DFT results

Calculations on NbSiC2 (P3m1) with DFT-PBEsol yield a compression modulus of 205 GPa.